{"compound": "a single Pt adatom at a close-packed step of Ir(100)", "method": "GGA-PBEsol", "remark": "the same calculation in r2SCAN+rVV10 missed its lab check on metal adatoms", "E_ads at the step foot (vs. free atom, negative = bound) [eV]": -6.739}
{"compound": "alpha-cristobalite SiO2 (101) surface carrying 4.9 × 10¹⁴ single silanols/cm²", "system": "band of the rock of CH3 bonded to C (mixed with the antisymmetric Hf-O stretch of O bonded to C and Hf; the 4th highest in wavenumber of 5 such; one mode per cell) at the reacting site after the step O-H* + Hf(OiPr)4 → O-Hf(OiPr)3* + iPrOH, cell area 1.6 nm²", "method": "r²SCAN+rVV10", "remark": "such values missed their lab check in r2SCAN+rVV10; the product may have lower forms", "harmonic wavenumber [cm-1]": 543, "harmonic freq. (deuterated, H → D) [cm-1]": 477}
{"compound": "NH3 on Ru(0001) with 1.9 Me-amd nm⁻² preadsorbed", "system": "1.59 nm² cell, Me-amd: N,N'-dimethylacetamidinate", "method": "rev-vdW-DF2", "remark": "this method missed its lab check on clean surfaces; the clean surface's cell may differ in width", "coverage-induced change in adsorption energy from the clean surface (positive if weaker) [eV]": 0.25}
{"compound": "bare Pt(111)", "system": "ordered monolayer of the sulfonic acid C4H10O3S (R-SO3H → RSO3* + ½ H2, R = butyl), 5 molecules per nm², 1 per cell", "method": "r²SCAN+rVV10 on rev-vdW-DF2 geometries", "remark": "this kind of calculation missed its lab check; such changes were mostly too negative; includes a rearrangement of the surface", "overlayer-induced change in work function ΔW [eV]": -2.43}
{"compound": "bare GaAs(110)", "system": "neutral O atom on As's site, 1.35 nm² surface cell", "method": "r²SCAN+rVV10", "q(O) from Bader partitioning, layer 6 [e]": -1.29}
{"compound": "loss of Br⁻ from WClBr4 on gas-phase electron attachment to leave neutral WClBr3", "method": "CCSD(T)//ωB97X-D3(BJ)", "remark": "not checked against measurements; some of this molecule's thresholds have a large triples correction", "reaction threshold energy from thermochemistry at 0 K [eV]": -1.24}
{"compound": "4H-silicon carbide", "space_group": "P6_3mc", "system": "B–vacancy defect pair (B_{C}–V_{Si}), C_h–Si_k site pair, total magnetization 1 μ_B (q = -2) and 0 μ_B (q = -3)", "method": "HISS", "remark": "the same atoms are lower as another defect; such values missed their lab check", "relaxation energy in charge state -2, from the equilibrium geometry of charge state -3 [eV]": 0.41, "Huang–Rhys factor S for relaxation in charge state -2 from the geometry of charge state -3": 5.6, "effective phonon energy ħΩ in charge state -2, along the -2/-3 configuration coordinate [meV]": 66, "relaxation energy in charge state -3, from the equilibrium geometry of charge state -2 [eV]": 0.42, "Huang–Rhys factor S for relaxation in charge state -3 from the geometry of charge state -2": 5.6, "effective phonon energy ħΩ in charge state -3, along the -2/-3 configuration coordinate [meV]": 69}
{"compound": "an NbOI2-type monolayer of TaOFCl (Cl and F on alternate bridges, with the metals paired across Cl)", "system": "relaxed from a polar start", "method": "r²SCAN+rVV10", "remark": "not checked against measurements; it has no polar well", "theoretical band gap [eV]": 1.03}